DFT results

DFT-r2SCAN predicts that TaFeMn₂O₆ (space group #146) (temperature: 300) (remark: without scattering by spins) has a lattice thermal conductivity in r2SCAN at 300 K in the best direction of 5.59 W/(m K), a mean lattice thermal conductivity with one isotope of each element at 300 K by the Boltzmann equation in r2SCAN of 5.32 W/(m K), a lattice thermal conductivity along a at 300 K by the Boltzmann equation in r2SCAN of 5.59 W/(m K), a lattice thermal conductivity along b at 300 K by the Boltzmann equation in r2SCAN of 5.59 W/(m K) and a lattice thermal conductivity along c at 300 K by the Boltzmann equation in r2SCAN of 4.78 W/(m K).
DFT-r2SCAN gives Ga₃CuAs₂Te₂ (space group #115) a lattice thermal conductivity in r2SCAN at 300 K in the best direction of 15.29 W/(m K).
DFT-r2SCAN predicts that Hf3SnO8 (space group P2) has a lattice thermal conductivity in r2SCAN at 300 K in the best direction of 13.13 W/(m K).
DFT-r2SCAN gives tetragonal WMgSr₂O₆ a lattice thermal conductivity in r2SCAN at 300 K in the best direction of 3.10 W/(m K).
DFT-r2SCAN gives ZrY₂O₅ (space group #62) a lattice thermal conductivity in r2SCAN at 300 K in the best direction of 7.64 W/(m K).
DFT-r2SCAN gives Ga₂BaB₂O₇ (space group #63) a lattice thermal conductivity in r2SCAN at 300 K in the best direction of 4.64 W/(m K).
DFT-r2SCAN gives AlSr₂O₃F (space group #129) a lattice thermal conductivity in r2SCAN at 300 K in the best direction of 8.55 W/(m K).
DFT-r2SCAN predicts that Ca₅Si₂N₆ (space group #12) has a lattice thermal conductivity in r2SCAN at 300 K in the best direction of 2.38 W/(m K).